Compound	Symmetry	Functional	Result
EuB$_{12}$H$_{12}$	P31c, No. 159	r2SCAN	electrons per atom (filled shells, Eu 5d) 0.9; band centre from the valence band top (filled shells, Eu 5d) -6.32 eV; electrons per atom (filled shells, Eu 4f) 7.0; band centre from the valence band top (filled shells, Eu 4f) -0.04 eV; electrons per atom (filled shells, B 2p) 2.4; band centre from the valence band top (filled shells, B 2p) -5.97 eV
C$_8$H$_8$O$_4$F$_2$	P$\bar{1}$, No. 2	r2SCAN+rVV10	electrons per atom (filled shells, C 2p) 2.5; band centre from the valence band top (filled shells, C 2p) -5.35 eV; electrons per atom (filled shells, H 1s) 0.7; band centre from the valence band top (filled shells, H 1s) -5.36 eV; electrons per atom (filled shells, O 2p) 4.4; band centre from the valence band top (filled shells, O 2p) -3.86 eV
ZrCuB	Cmcm	r2SCAN	electrons per atom (filled shells, Zr 4d) 3.1; band centre from the Fermi level (filled shells, Zr 4d) -2.63 eV; electrons per atom (filled shells, Cu 3d) 9.7; band centre from the Fermi level (filled shells, Cu 3d) -3.28 eV; electrons per atom (filled shells, B 2p) 2.6; band centre from the Fermi level (filled shells, B 2p) -3.63 eV
RbCaCoCl$_5$	C2/c, No. 15	r2SCAN+U+rVV10	electrons per atom (filled shells, Rb 4p) 6.0; band centre from the valence band top (filled shells, Rb 4p) -8.48 eV; electrons per atom (filled shells, Co 3d) 7.2; band centre from the valence band top (filled shells, Co 3d) -2.66 eV; electrons per atom (filled shells, Cl 3p) 5.7; band centre from the valence band top (filled shells, Cl 3p) -1.42 eV
RbNb2PS10	Pc	r2SCAN	electrons per atom (filled shells, Rb 4p) 6.0; band centre from the valence band top (filled shells, Rb 4p) -11.10 eV; electrons per atom (filled shells, Nb 4d) 4.0; electrons per atom (filled shells, P 3p) 2.8; electrons per atom (filled shells, S 3p) 4.4; band centre from the valence band top (filled shells, S 3p) -3.55 eV
NaSrP	P$\bar{6}$2m, No. 189	r2SCAN+rVV10	electrons per atom (filled shells, P 3p) 4.9; band centre from the valence band top (filled shells, P 3p) -1.07 eV
ZrCuGeAs	P4/nmm	r2SCAN	electrons per atom (filled shells, Zr 4d) 3.2; band centre from the Fermi level (filled shells, Zr 4d) -3.07 eV; electrons per atom (filled shells, Cu 3d) 9.7; band centre from the Fermi level (filled shells, Cu 3d) -3.75 eV; electrons per atom (filled shells, Ge 4s) 1.3; band centre from the Fermi level (filled shells, Ge 4s) -9.01 eV
LaNiAl$_5$	P4/mmm, No. 123	r2SCAN	electrons per atom (filled shells, La 5d) 3.0; band centre from the Fermi level (filled shells, La 5d) -2.63 eV; electrons per atom (filled shells, La 4f) 0.2; band centre from the Fermi level (filled shells, La 4f) -1.60 eV; electrons per atom (filled shells, Ni 3d) 8.9; band centre from the Fermi level (filled shells, Ni 3d) -2.68 eV
Y$_6$RhTe$_5$	C2/m, No. 12	r2SCAN+rVV10	electrons per atom (filled shells, Te 5p) 4.6; band centre from the Fermi level (filled shells, Te 5p) -4.00 eV
Sr$_2$Pt$_6$GaB	R$\bar{3}$m, No. 166	r2SCAN	electrons per atom (filled shells, B 2p) 2.7; band centre from the Fermi level (filled shells, B 2p) -4.98 eV
LaRh2O6	P-31m	r2SCAN	electrons per atom (filled shells, O 2p) 4.8; band centre from the valence band top (filled shells, O 2p) -3.57 eV
C$_8$H$_{20}$AuClN$_4$O$_2$	C2/c, No. 15	r2SCAN+rVV10	electrons per atom (filled shells, C 2p) 2.8; band centre from the valence band top (filled shells, C 2p) -4.99 eV; electrons per atom (filled shells, O 2p) 4.8; band centre from the valence band top (filled shells, O 2p) -3.78 eV; electrons per atom (filled shells, Cl 3p) 5.6; band centre from the valence band top (filled shells, Cl 3p) -1.19 eV
Ba$_2$CeAcSe$_4$	P2/m, No. 10	r2SCAN+rVV10	electrons per atom (filled shells, Ba 5p) 6.0; band centre from the Fermi level (filled shells, Ba 5p) -14.43 eV; electrons per atom (filled shells, Ce 5d) 1.9; electrons per atom (filled shells, Ce 4f) 1.3; band centre from the Fermi level (filled shells, Ce 4f) -0.77 eV; electrons per atom (filled shells, Ac 6d) 2.2
ferrous hydroxychloride	P2$_1$/c, No. 14	r2SCAN+U	electrons per atom (filled shells, Fe 3d) 6.2; band centre from the valence band top (filled shells, Fe 3d) -3.25 eV; electrons per atom (filled shells, O 2p) 5.2; band centre from the valence band top (filled shells, O 2p) -4.69 eV; electrons per atom (filled shells, H 1s) 0.3; band centre from the valence band top (filled shells, H 1s) -7.35 eV
SrMg$_2$Au$_2$Zn$_2$	R$\bar{3}$m, No. 166	r2SCAN	electrons per atom (filled shells, Au 5d) 9.8; band centre from the Fermi level (filled shells, Au 5d) -5.09 eV; electrons per atom (filled shells, Zn 3d) 10; band centre from the Fermi level (filled shells, Zn 3d) -7.51 eV
Ca$_2$CuSn$_6$	Amm2, No. 38	r2SCAN	electrons per atom (filled shells, Cu 3d) 9.7; band centre from the Fermi level (filled shells, Cu 3d) -3.66 eV; electrons per atom (filled shells, Sn 5s) 1.5; band centre from the Fermi level (filled shells, Sn 5s) -7.22 eV; electrons per atom (filled shells, Sn 5p) 2.9; band centre from the Fermi level (filled shells, Sn 5p) -2.69 eV
SrPt$_3$As	P4mm, No. 99	r2SCAN	electrons per atom (filled shells, Pt 5d) 9.0; band centre from the Fermi level (filled shells, Pt 5d) -3.38 eV; electrons per atom (filled shells, As 4s) 1.6; band centre from the Fermi level (filled shells, As 4s) -12.51 eV; electrons per atom (filled shells, As 4p) 3.6; band centre from the Fermi level (filled shells, As 4p) -5.14 eV
YbHgF$_4$	P4/mmm, No. 123	r2SCAN	electrons per atom (filled shells, Yb 5d) 0.9; band centre from the Fermi level (filled shells, Yb 5d) -6.26 eV; electrons per atom (filled shells, Yb 4f) 13.3; band centre from the Fermi level (filled shells, Yb 4f) -1.59 eV; electrons per atom (filled shells, Hg 5d) 10; band centre from the Fermi level (filled shells, Hg 5d) -6.46 eV
TiNb$_3$	Fm$\bar{3}$m, No. 225	r2SCAN	electrons per atom (filled shells, Ti 3d) 2.8; band centre from the Fermi level (filled shells, Ti 3d) -1.26 eV; electrons per atom (filled shells, Nb 4d) 4.3; band centre from the Fermi level (filled shells, Nb 4d) -1.64 eV
C$_{16}$H$_{22}$N$_2$O$_4$S	P1, No. 1	r2SCAN+rVV10	electrons per atom (filled shells, C 2p) 2.7; band centre from the valence band top (filled shells, C 2p) -5.25 eV; electrons per atom (filled shells, H 1s) 0.7; band centre from the valence band top (filled shells, H 1s) -5.43 eV; electrons per atom (filled shells, O 2p) 4.5; band centre from the valence band top (filled shells, O 2p) -4.11 eV
BaIrSn2Ge	I4mm	r2SCAN	electrons per atom (filled shells, Sn 5p) 2.7; band centre from the Fermi level (filled shells, Sn 5p) -2.98 eV; electrons per atom (filled shells, Ge 4s) 1.6; band centre from the Fermi level (filled shells, Ge 4s) -8.23 eV; electrons per atom (filled shells, Ge 4p) 2.9; band centre from the Fermi level (filled shells, Ge 4p) -2.69 eV
Ti$_4$NbAl$_3$	P4/mmm, No. 123	r2SCAN	electrons per atom (filled shells, Ti 3d) 2.9; band centre from the Fermi level (filled shells, Ti 3d) -1.52 eV; electrons per atom (filled shells, Nb 4d) 4.5; band centre from the Fermi level (filled shells, Nb 4d) -1.64 eV; electrons per atom (filled shells, Al 3p) 2.5; band centre from the Fermi level (filled shells, Al 3p) -2.77 eV
Sr$_2$Ir$_3$CuSn$_4$	P$\bar{4}$m2, No. 115	r2SCAN	electrons per atom (filled shells, Ir 5d) 8.3; band centre from the Fermi level (filled shells, Ir 5d) -2.43 eV; electrons per atom (filled shells, Cu 3d) 9.8; band centre from the Fermi level (filled shells, Cu 3d) -3.21 eV; electrons per atom (filled shells, Sn 5s) 1.5; band centre from the Fermi level (filled shells, Sn 5s) -7.89 eV
C$_2$H$_4$N$_6$O	Pnn2, No. 34	r2SCAN+rVV10	electrons per atom (filled shells, C 2p) 2.0; band centre from the valence band top (filled shells, C 2p) -6.40 eV; electrons per atom (filled shells, H 1s) 0.5; band centre from the valence band top (filled shells, H 1s) -7.63 eV; electrons per atom (filled shells, O 2p) 4.6; band centre from the valence band top (filled shells, O 2p) -3.45 eV